DFT results

Sc4Ru2Zn in R-3m by r²SCAN => hyperbolic bandwidth 0.00 eV, average imaginary part of the interband relative permittivity (800–2500 nm) 29
tetragonal YbNi4As2 in P42/mnm, tetragonal by r²SCAN => hyperbolic bandwidth 0.00 eV, average imaginary part of the interband relative permittivity (800–2500 nm) 40
tetragonal Cu2AuGa in P4/mmm, tetragonal by r²SCAN => hyperbolic bandwidth 0.00 eV, average imaginary part of the interband relative permittivity (800–2500 nm) 14
orthorhombic Sc2IrPtGa4 in Amm2, orthorhombic by r²SCAN => hyperbolic bandwidth 0.00 eV, average imaginary part of the interband relative permittivity (800–2500 nm) 27